Simulation summary

[r²SCAN] MgSi [P2_1/m], isolated Ti impurity: heat of solution of titanium on the magnesium sublattice = -0.73 eV, solution energy of Ti on the Mg site at saturation = 0.91 eV, relaxation volume of Ti on the Mg site = -10.1 Å3